DFT results

1. InN, slab model of the (110) surface, t ≈ 8 Å, outermost In atoms replaced with Sc: PBEsol average nearest-neighbor distance 2.187 angstrom, thickness excluding van der Waals radii 6.452 angstrom, nearest-neighbor distance between a substituted site and the rest of the film 2.107 angstrom